DFT results

- elementary step cyclo[C(C(CH2)(CH3))CH(O)CHC(CH2)CHCH]* + O* -> cyclo[C(C(CH2)2)CH(O)CHC(CH2)CHCH]* + OH* on the Ru(0001) surface: RPBE//rev-vdW-DF2 (remark: not checked against measurements) ΔE_rxn (species adsorbed separately) 0.11 eV
- reaction AlH(N(CH3)2)2* → Al(N(CH3)2)2* + H* on Al-terminated Al3Ta(110): r²SCAN+rVV10//rev-vdW-DF2 (remark: this method puts whole depositions too far uphill) ΔE_rxn (species adsorbed separately) 0.86 eV
- the reaction CH2* → CH* + H* on Rh(111): optB88-vdW//rev-vdW-DF2 (remark: not checked against measurements) ΔE_rxn (species adsorbed separately) -0.56 eV
- the reaction CH2CH2OH* → CH2CHOH* + H* on Mo(110): r²SCAN+rVV10//rev-vdW-DF2 (remark: not checked against measurements) ΔE_rxn (species adsorbed separately) -0.53 eV
- splitting of chemisorbed AlBr2I into adsorbed AlBr2 and an iodine adatom on Al-terminated Al3Ti(110): r²SCAN+rVV10//rev-vdW-DF2 (remark: this method puts whole depositions too far uphill) ΔE_rxn (species adsorbed separately) -0.02 eV
- elementary step NH2N* → NHN* + H* on β-Mo2N(001) (Mo/N termination): optB88-vdW//rev-vdW-DF2 (remark: not checked against measurements) ΔE_rxn (species adsorbed separately) -0.67 eV
- clean Cu(111), reaction RuO4 → RuO4* (between the inhibitors) at a full inhibitor layer of aniline (bound by aniline → C6H6N* + ½ H2; 5.4 per nm²), less one molecule per cell,, 1.48 nm² cell: rev-vdW-DF2//r²SCAN+rVV10 (remark: not checked against measurements) reaction energy to the adsorbed products, relative to the separated reactants -2.23 eV
- elementary step H2* → 2H* on Ir(111) in the presence of 3.1 acac* per nm², 1.61 nm² cell, acac: acetylacetonate: rev-vdW-DF2 (remark: not checked against measurements; an adsorbed state may be short-lived; only a state on top of the layer, and a chemisorbed one may have been missed; it may split as it lands; the layer rearranges into a lower form than its reference; the layer has a lower arrangement that the search missed; the search may have missed a lower arrangement of the layer) ΔE_rxn (species adsorbed separately) -0.63 eV
- elementary step HfNCl2* → HfNCl* + Cl* at the Hf/N-terminated (100) surface of HfN: rev-vdW-DF2 (remark: this method puts whole depositions too far uphill; the program warned about an electronic state) ΔE_rxn (species adsorbed separately) 0.48 eV
- reaction cyclo[C(CH2CH3)(Si)CHCHCHCH]* → (EtCp)* + Si* on Ni-terminated δ-Ni2Si(100) (axes b < a < c): RPBE//rev-vdW-DF2 (remark: not checked against measurements; the surface itself rearranges) ΔE_rxn (species adsorbed separately) 0.00 eV
- amorphous MoO3 with 4.1 OH/nm² (model of the native oxide on Mo), reaction O-H* + MoCl5 → O-MoCl4* + HCl at a full inhibitor layer of butanethiol (bound by BuSH + OH* → C4H9S* + H2O; 4.1 per nm²), less one molecule per cell,, 1.46 nm² cell: optB88-vdW//r²SCAN+rVV10 (remark: not checked against measurements; one patch of a glass that a learned potential made) reaction energy including product desorption, relative to the separated reactants -0.31 eV
- reaction Ni(acac)* → Ni* + acac* on Al/Ni-terminated NiAl(110), acac: acetylacetonate: optB88-vdW//rev-vdW-DF2 (remark: this method puts whole depositions too far uphill) ΔE_rxn (species adsorbed separately) 0.20 eV